Computed values

## hexagonal Mg2Ga in P-62m, #189, (10-10) surface, 9.4 Å film
DFT-PBEsol results
DOS within ~0.2 eV of EF: 0.331 states/eV per atom